Simulation summary

| Formula | Symmetry | Method | Result |
|---|---|---|---|
| rhombohedral Y2CSe | R3m, rhombohedral | r2SCAN | shortest Y–C bond length 2.53 Å; shortest Y–Se bond length 2.94 Å |
| UIrGa | P-62m | r2SCAN | shortest Ir–Ga bond length 2.61 Å; shortest U–Ir bond length 2.90 Å |
| KBi(SO4)2 | R32 | r2SCAN | shortest S–O bond length 1.45 Å; shortest Bi–O bond length 2.37 Å; shortest K–O bond length 2.94 Å |
| orthorhombic La3Cu2Zn2Si4 | Immm, orthorhombic | r2SCAN | Si–Si nearest-neighbor distance 2.38 Å; shortest Zn–Si bond length 2.42 Å; shortest Cu–Si bond length 2.43 Å; shortest La–Cu bond length 3.15 Å; shortest La–Zn bond length 3.22 Å |
| hexagonal ThCuSb | P-6m2, hexagonal | r2SCAN | shortest Cu–Sb bond length 2.51 Å; shortest Th–Cu bond length 3.30 Å |
| orthorhombic Ba3ZnIn4 | Pmmn, orthorhombic | r2SCAN | shortest Zn–In bond length 2.81 Å; shortest Ba–Zn bond length 3.31 Å |
| cubic V6SnAs | Pm-3, cubic | r2SCAN | V–V nearest-neighbor distance 2.30 Å; shortest V–As bond length 2.67 Å; shortest V–Sn bond length 2.72 Å |
| BaAgCuF6 | C2 | r²SCAN+U | shortest Cu–F bond length 1.88 Å; shortest Ag–F bond length 2.08 Å; shortest Ba–F bond length 2.59 Å |
| monoclinic NaMnZr2F11 | C2/m, monoclinic | r²SCAN+U | shortest Zr–F bond length 1.96 Å; shortest Mn–F bond length 2.11 Å; shortest Na–F bond length 2.21 Å |
| Zr6Sn2P | P-62m | r2SCAN | shortest Zr–P bond length 2.66 Å; shortest Zr–Sn bond length 2.95 Å |
| orthorhombic Mg3Pd2In9 | Immm, orthorhombic | r2SCAN | In–In nearest-neighbor distance 2.86 Å; shortest Pd–In bond length 2.86 Å; shortest Mg–Pd bond length 2.89 Å; shortest Mg–In bond length 3.17 Å |
| orthorhombic BaCd2As2S6 | Cmce, orthorhombic | r²SCAN+rVV10 | shortest As–S bond length 2.25 Å; shortest Cd–S bond length 2.57 Å; shortest Ba–S bond length 3.26 Å |
| tetragonal niobium diboride | I41/amd, tetragonal | r2SCAN | B–B nearest-neighbor distance 1.80 Å; shortest Nb–B bond length 2.41 Å |
| C26H16N6 | P-1 | r²SCAN+rVV10 | shortest C–H bond length 1.08 Å; shortest C–N bond length 1.15 Å; C–C nearest-neighbor distance 1.39 Å |
| monoclinic GeIr2Se5 | P2/m, monoclinic | r²SCAN+rVV10 | shortest Ge–Se bond length 2.39 Å; shortest Ir–Se bond length 2.43 Å |
| monoclinic NiGe14Si17 | Pm, monoclinic | r2SCAN | shortest Ni–Si bond length 2.20 Å; shortest Ni–Ge bond length 2.28 Å; Si–Si nearest-neighbor distance 2.34 Å; shortest Ge–Si bond length 2.38 Å |
| hexagonal Ti2RhGa3 | P63/mmc, hexagonal | r2SCAN | shortest Rh–Ga bond length 2.48 Å; Ga–Ga nearest-neighbor distance 2.55 Å; Ti–Ti nearest-neighbor distance 2.72 Å |
| tetragonal FeAlGe | P42/mmc, tetragonal | r2SCAN | shortest Fe–Al bond length 2.45 Å; shortest Fe–Ge bond length 2.45 Å |
| hexagonal YMgRu | P-62m, hexagonal | r2SCAN | shortest Mg–Ru bond length 2.69 Å; shortest Y–Ru bond length 2.98 Å |
| monoclinic La3Cu4Al2 | C2/m, monoclinic | r2SCAN | shortest Cu–Al bond length 2.48 Å; shortest La–Cu bond length 2.97 Å |
| cubic sodium tetracyanoborate | Fd-3m, cubic | r2SCAN | shortest C–N bond length 1.15 Å; shortest B–C bond length 1.58 Å; shortest Na–N bond length 2.37 Å |
| tetragonal Sc2Hf2Sn2C | I4/mmm, tetragonal | r2SCAN | shortest Hf–C bond length 2.22 Å; shortest Sc–C bond length 2.33 Å; shortest Sc–Sn bond length 3.02 Å |
| Sr2GaGe | Amm2 | r2SCAN | shortest Ga–Ge bond length 2.64 Å; shortest Sr–Ge bond length 3.30 Å; shortest Sr–Ga bond length 3.31 Å |
| tetragonal Sc2CoAu | P4/mmm, tetragonal | r2SCAN | shortest Sc–Co bond length 2.75 Å; shortest Sc–Au bond length 2.92 Å |